{"formula": "MnPtPdNi", "sg": "Pmmm, orthorhombic", "xc": "GGA-PBEsol", "mean atomic volume [Å³ per atom]": 13.2}
{"formula": "BP", "case": "sheet", "xc": "r²SCAN+rVV10", "EA [eV]": 4.16}
{"formula": "Mg₂ZnCdTe₄", "sg": "P4̄m2, tetragonal", "case": "1/1 SL", "xc": "PET-MAD-S 1.6+D3(BJ) (machine-learned potential)", "enthalpy of formation [eV atom⁻¹]": -0.80}
{"formula": "TaMo", "sg": "P4/nmm", "case": "2 + 2 superlattice", "xc": "GGA-PBEsol", "mean atomic volume [Å³ per atom]": 16.4}
{"formula": "ScGaInN3", "sg": "Pm", "case": "1 + 1 superlattice", "xc": "GGA-PBEsol", "mean atomic volume [Å³ per atom]": 13.7}
{"formula": "Ag2PdSn", "sg": "Pmn21", "xc": "GGA-PBEsol", "enthalpy of formation [eV atom⁻¹]": -0.22}
{"formula": "Sn2SiGe", "sg": "P2/m", "case": "1 + 1 superlattice", "xc": "r²SCAN", "average distance from Ge to its 4 nearest neighbors [Å]": 2.599, "average distance from Si to its 4 nearest neighbors [Å]": 2.550}
{"formula": "Fe₄NiPtB₆", "sg": "Amm2, orthorhombic", "case": "1/1 SL", "xc": "GGA-PBE", "magnetic moment [μB/atom]": 0.23}
{"formula": "ThBi₃", "sg": "Pm3̄m, cubic", "xc": "r²SCAN", "mean atomic volume [Å³ per atom]": 30.4}
{"formula": "Zr₂GeSiS₂", "sg": "P4̄m2, tetragonal", "xc": "GGA-PBEsol", "mean atomic volume [Å³ per atom]": 16.9}
{"formula": "Ge₂SnSiO₈", "sg": "P1, triclinic", "case": "1/1 SL", "xc": "MACE-MPA-0+D3(BJ) (machine-learned potential)", "mean atomic volume [Å³ per atom]": 15.5}
{"formula": "H₂CaCdO₂Cl₂", "sg": "P3m1, trigonal", "case": "2/2 SL", "xc": "GGA-PBEsol", "remark": "doubtful: it includes the strain energy of another functional's geometry", "enthalpy of formation [eV atom⁻¹]": -1.67}
{"formula": "BaSrTi2O6", "sg": "P4mm", "case": "1 + 1 superlattice", "xc": "GGA-PBEsol", "average electron effective mass [mₑ]": 0.61}
{"formula": "In₆PNAs₄", "sg": "Pmm2, orthorhombic", "case": "1/1 SL", "xc": "LDA", "mean atomic volume [Å³ per atom]": 24.3}
{"formula": "Hf4CN3", "sg": "C2/m", "xc": "LDA (VWN)", "electronic density of states near the Fermi level (within about 0.4 eV) [states/eV per atom]": 0.265}
{"formula": "WSeTe", "case": "2D sheet, bilayer, 0° twist, Te at the hollow site", "xc": "r²SCAN+rVV10", "remark": "doubtful", "IP [eV]": 5.52}